Pt3IrSi4 [Pm], Ga substitutional on Si (Ga_Si) (site 1 of 4), 6.25% Ga-doped; r²SCAN; density of states within about 0.4 eV of the Fermi level 0.203 states/eV per atom